DFT results

1. amorphous InGaZnO_x (In/Ga/Zn molar ratio 2/3/1), O atom (of a hydroxyl; neighbours Zn at 1.97 Å (which has 4 O), In at 2.14 Å (5 O), In at 2.55 Å (6 O); H at 0.974 Å; 0.97 Å from the defect) at interstitial H (charge +1; as a hydroxyl; nearest metals Zn at 2.3 Å, Ga at 2.6 Å, In at 2.6 Å, In at 2.7 Å and Ga at 2.9 Å): r2SCAN with half a core hole (remark: such values missed their lab check; a learned potential made the glass) ΔE<sub>onset</sub> (O K-edge XAS, relative to the same atom without the defect) 2.40 eV, shift of the intensity-weighted mean energy of the O K-edge absorption vs. the same atom with the defect absent 1.55 eV
2. amorphous GaZnO_x (Ga/Zn = 1/5), Zn atom (bonded to 4 O; 2.56 Å from the defect) at interstitial H (charge -1; as a hydroxyl; nearest metals Zn at 2.4 Å, Zn at 2.6 Å, Zn at 2.7 Å, Zn at 2.7 Å and Zn at 2.7 Å): LAK on r2SCAN geometries (remark: such values missed their lab check; a learned potential made the glass; metals trap two of the electrons, and in HSE06 such forms are almost never as stable as charge +1; includes a lasting rearrangement of the glass) ⁶⁷Zn NQCC (C_Q) 22.4 MHz
3. gas-phase reaction SnH3Ph → SnH2 + C6H6: transition-state theory on r2SCAN-D4//PBE0-D3(BJ) (remark: not checked against measurements) log10(k∞/s⁻¹) at 200 °C -7.9, log10(k∞/s⁻¹) at 300 °C -4.2, log10(k∞/s⁻¹) at 400 °C -1.5
4. monoclinic HfO2 [P21/c], S on O's site next to Sn on Hf's site, charge 0, on the O site with 3 Hf at 2.04 to 2.14 Å, atom: S with 1 Sn at 2.31 Å, 4 Hf at 2.43 to 3.12 Å and 6 O at 2.69 to 2.89 Å, part of the defect: PBEsol ΔSCF on r2SCAN geometries (remark: such values missed their lab check, which had only other elements) S 2p core-level binding energy shift relative to substitutional S on the O site in charge state 0 0.48 eV
5. diamond(111) with 1 ML of H (one on each surface C atom), band of the symmetric C-H stretch of CH3 bonded to N (6 modes per cell) at the reacting site after the step C-H* + Hf(NMe2)4 → C-Hf(NMe2)3* + HNMe2, A<sub>cell</sub> = 0.9 nm²: PBEsol (remark: not checked against measurements; the product may have lower forms) integrated IR absorption intensity per cell, polarised along the surface normal 32 km/mol
6. bare monoclinic ZrO2(-111), C atom (bonded to H and 3 F) of intact adsorbed CHF3, coverage 0.75 per nm²: r2SCAN on r2SCAN+rVV10 geometries (remark: less sure, as electrons probably drifted into a level that the hole pulls down) Bader atomic charge q(C) in the core-hole final state, hole charge counted 0.86 e, extra electrons in the adsorbate's Bader volumes with the core hole relative to the ground state (overestimate of charge transfer) 0.16
7. fifth transition state in the aqueous cleavage of the Si-N bond of Si(NH2)2(OH)-N(SiH3)2 (a cluster model of silicon nitride) by two HF, 3 further explicit waters, etchant at 1 mol/L, its parts already together, associative path; at this point: H transfer: ωB97M-V/SMD//B3LYP-D4 WBI of the Si–N bond to the leaving group 0.41, IAO charge on the central Si atom 1.84 e, net atomic charge of the leaving N from IAO population analysis -1.08 e
8. freestanding Hf<sub>0.5</sub>Zr<sub>0.5</sub>O<sub>2</sub> membrane with (101) faces and 6 cation layers, derived from the tetragonal P42/nmc polymorph, indexed on a 3.6 × 3.6 × 5.2 Å cell, Hf and Zr in alternate planes, bare, doped with 1 N for O and 1 F for O per 45 Å² cell, dopants in the middle layers: r2SCAN on r2SCAN+rVV10 geometries (remark: not checked against measurements; the doped film is only metastable) solution energy of N taking up HF and NH<sub>3</sub> and giving off H<sub>2</sub>O 1.922 eV per N, unsigned change in vacuum-level step relative to the undoped film 0.14 eV
9. clean β-Si<sub>3</sub>N<sub>4</sub>(0001) surface, C atom (bonded to O and Mo; C-O 1.13 Å, C-Mo 2.14 Å) of intact adsorbed Mo(CO)6, areal coverage of 0.67 per square nanometer: r2SCAN ΔSCF on r2SCAN+rVV10 geometries (remark: not checked against measurements; the surface is metastable, as it has a lower form; at best metastable, as a reacted form is lower; less sure, as electrons probably drifted into a level that the hole pulls down) core-level C 1s binding-energy shift relative to C bonded to O and Mo in gaseous hexacarbonylmolybdenum -0.21 eV, final-state (screening) part of the C 1s shift (relative to C bonded to O and Mo in gaseous hexacarbonylmolybdenum) -0.96 eV
10. HF-induced Sn–O bond scission in SnF<sub>3</sub>-OSi(OH)<sub>3</sub> (a cluster representing tin silicate) in water, extra explicit waters: 3, etchant: 1 M, path: new group binds to the metal first: ωB97M-V/SMD//B3LYP-D4 (remark: this method missed its lab check; the change with temperature is unreliable; the metal has fewer neighbors than in many solids, so may react far more easily than its film; the metal may hold too few waters; ωB97M-V's barriers on metals are below measured ones; forms with a further bridge, which can be much lower, were left out) activation free energy at 80 °C (largest rise from the reactants or any earlier minimum) 51.5 kJ mol⁻¹, common logarithm of the transition-state theory (TST) rate per bond per second in 1 molar etchant at 80 °C 5.3
11. θ-Al<sub>2</sub>O<sub>3</sub> [C2/m], (Mg<sub>Al</sub>–Ga<sub>Al</sub>) defect complex, charge 0, spin 1/2, on the Al site with 4 O at a mean 1.77 Å and the Al site with 6 O at a mean 1.93 Å, about C1 symmetry, nucleus: Mg with 6 O at 1.96 to 2.13 Å, part of the defect, 2.13 Å from the atom with the most spin: PBEsol on HSE06 geometries (remark: HSE06, which gave the structure, may spread the hole too far; the isotropic part lacks core polarization) isotropic part of the ²⁵Mg hyperfine tensor 1.46 MHz, axial component b of the ²⁵Mg hyperfine tensor (A<sub>∥</sub> = A<sub>iso</sub> + 2b) -0.11 MHz
12. aqueous Si(OH)<sub>3</sub>-OSi(OH)<sub>3</sub> + H<sub>3</sub>PO<sub>4</sub> reaction (Si–O cleavage, SiO<sub>2</sub> cluster model), 2 additional explicit water molecules, 1 M etchant, associative mechanism: ωB97M-V/SMD//B3LYP-D4 (remark: this method missed its lab check) gas-phase electronic energy component of the Gibbs free energy of activation at 25 °C -41.3 kJ mol⁻¹, continuum solvation term of the activation Gibbs energy ΔG‡ at 25 °C 46.8 kJ mol⁻¹, ΔZPE‡ at 25 °C 7.6 kJ mol⁻¹, ΔH‡_thermal (25 °C, excl. ZPE) -0.7 kJ mol⁻¹, entropic contribution (−TΔS‡) to the Gibbs free energy of activation at 25 °C 56.3 kJ mol⁻¹
13. diamond cubic Si, (Pt<sub>Si</sub>–N<sub>Si</sub>) defect complex, most stable geometry for each charge state: DD-r2SCAN defect relaxation volume in charge state +1 at E<sub>F</sub> = E<sub>VBM</sub> -27.2 Å³, defect relaxation volume in charge state +1 at E<sub>F</sub> = E<sub>CBM</sub> -30.0 Å³, strain derivative of the defect formation energy, dE_f/dε, for biaxial tension in the (001) plane, q = +1, E<sub>F</sub> at the VBM 213 meV/%, rate of change of the formation energy with uniaxial-stress tensile strain along [110], q = +1, Fermi energy at the valence band edge, lowest value over orientations 19 meV/%, maximum strain derivative of the defect formation energy over orientations, uniaxial tension along [110], charge state +1, Fermi level at the VBM 180 meV/%
14. (10-10) surface of AlN with one OH group bound to each outermost aluminum atom and one hydrogen atom to each outermost nitrogen atom, surface O atom (bonded to 2 H and Al; donating an H bond to F, donating an H bond to O; 0.1 Å above the adsorbate-free surface's top heavy atom) beside intact adsorbed WF6, areal coverage of 1.08 per square nanometer: PBEsol ΔSCF on r2SCAN+rVV10 geometries (remark: its lab check passed, but had no case like this; the surface is metastable, as it has a lower form; partly dissociated, with a bond stretched by over 18%; at best metastable, as a reacted form is lower; a bond of the surface opens) binding energy E<sub>b</sub> of the oxygen 1s level with respect to the vacuum level of the surface without adsorbates (calibrated to one measured line) 538.54 eV
15. amorphous InGaZnO_x (In/Ga/Zn molar ratio 2/1/2), O atom (neighbours Zn at 1.86 Å (which has 4 O), Zn at 1.92 Å (4 O), In at 1.99 Å (4 O); 2.61 Å from the defect) at interstitial H (charge -1; as H on metal; nearest metals Zn at 1.7 Å, Zn at 1.8 Å, In at 3.0 Å, Ga at 3.0 Å and In at 3.2 Å): r2SCAN (remark: not checked against measurements; a learned potential made the glass; usually not the lowest form at this charge; without the cell's charged background, about 0.2 eV higher per unit of positive charge; with the core hole its sign may differ) initial-state ΔBE(O 1s) vs. the O mean in the defect-free film -0.15 eV, O 1s BE shift (initial state only, same atom, defective minus pristine) -0.39 eV
16. interstitial H at the coincidence interface of C54 TiSi2(001) with N-terminated TiN(111), one solute atom per 1.38 nm², matched at 7:19 surface cells, rotated by 4.2°, TiN strained by -3.1% and -3.6%, with a the shortest axis and c the longest: r2SCAN (remark: not checked against measurements; an idealized interface, with no sites tried inside the TiN; the fracture surfaces are metastable; the host has moments that may be an artifact; the conductor would break within itself first) free-surface segregation energy from an interstitial site in bulk TiSi<sub>2</sub> (negative if bound), solute on the TiN fracture surface -2.08 eV
17. Mo(110) (clean), band of the symmetric stretch of H bonded to Mo and Si (mixed with the antisymmetric stretch of H bonded to Mo and Si; 2 modes per cell) at the reacting site before the step SiH2Cl* → SiH2* + Cl* (earlier: SiH2Cl2 dissociates at its bond to Cl), A<sub>cell</sub> = 1.1 nm²: rev-vdW-DF2 (remark: not checked against measurements) integrated IR absorption intensity per cell, polarised along the surface normal 34 km/mol
18. sodium-doped ZrO<sub>2</sub>, monoclinic P21/c polymorph, 6.25% cation-site substitution, 4.69% of O sites vacant as compensation, σ = 0, single SQS configuration, Zr<sub>30</sub>Na<sub>2</sub>O<sub>61</sub>: r2SCAN+rVV10 (remark: not checked against measurements) shortest lattice parameter of the pseudocubic cell 5.151 Å, pseudocubic lattice parameter b<sub>pc</sub>, with a<sub>pc</sub> ≤ b<sub>pc</sub> ≤ c<sub>pc</sub> 5.211 Å, largest of the three pseudocubic cell lengths 5.324 Å
19. wurtzite AlN doped with Hf (6.25% of cation sites), charge-compensated by cation vacancies (2.08% of cation sites), (0001) film, 0% biaxial strain, one Al<sub>44</sub>Hf<sub>3</sub>N<sub>48</sub> SQS, lowest-barrier unconstrained switching path found, 48 f.u.: r2SCAN (remark: not checked against measurements) activation barrier for ferroelectric switching 77.2 meV per formula unit
20. TaSi<sub>2</sub> [P6<sub>2</sub>22], Cl diffusing interstitially, transition state (highest barrier) for (001) in-plane diffusion, Cl surrounded by 2 Si and 3 Ta, host Si off its lattice positions: r2SCAN shortest Cl-Si interatomic distance 2.24 Å, shortest Cl-Ta interatomic distance 2.25 Å, off-centre distance of chlorine from the closest ideal silicon site (vacated) 1.45 Å, site-to-site distance d for the Cl jump 2.60 Å
21. Ge(100)-(2×1) with H-Ge-Ge-H surface dimers, reaction Ge-H* + Zr(NMe2)4 → Ge-NMe2* + ZrH(NMe2)3 (ligand's swap with surface hydrogen), lateral cell area of 1.28 nm²: RPBE//r2SCAN+rVV10 (remark: not checked against measurements) adsorption energy of the reactant before it reacts (negative values mean binding) 0.63 eV, E<sub>rxn</sub> (separated products vs. separated reactants) 1.11 eV, ΔE<sub>rxn</sub> from the separated reactants to the adsorbed products, prior to desorption 1.78 eV, product desorption energy -0.67 eV
22. amorphous InGaZnO_x (In/Ga/Zn molar ratio 10/1/1), In atom (bonded to 6 O at 2.08 to 2.34 Å), pristine structure from quench run 6: HSE06 on r2SCAN geometries (remark: such values missed their lab check, which had only other elements; a learned potential made the glass) ¹¹⁵In NMR quadrupolar coupling parameter C_Q -233 MHz
23. nitrogen interfacial diffusion at the coincidence-lattice interface of Ru(0001) against Ti-terminated TiN(111), commensurate 16:13 interface supercell, rotated 13.9°, TiN strained 0.3%/0.3%: PBEsol (remark: the same calculation in r2SCAN missed its lab check; an idealized interface) activation enthalpy of diffusion in the [2-1-10] direction, including any defect formation enthalpy 2.53 eV, activation enthalpy of diffusion in the [01-10] direction, including any defect formation enthalpy 2.53 eV, activation energy difference relative to bulk diffusion, along the easiest direction 1.46 eV, lowest grain-boundary diffusion activation energy relative to bulk, including the segregation energy -1.51 eV
24. amorphous In-Ga-Zn oxide (In:Ga:Zn = 4:1:1), Ga atom (bonded to 4 O; 2.48 Å from the defect) at interstitial H (charge -1; as a hydroxyl; nearest metals Ga at 2.5 Å, Ga at 2.5 Å, In at 2.6 Å, In at 2.7 Å and In at 2.8 Å): LAK on r2SCAN geometries (remark: such values missed their lab check; a learned potential made the glass; the structure isn't a minimum in HSE06; metals trap two of the electrons, and in HSE06 such forms are almost never as stable as charge +1) ⁷¹Ga quadrupole coupling C_Q (eQV_zz/h) 24.0 MHz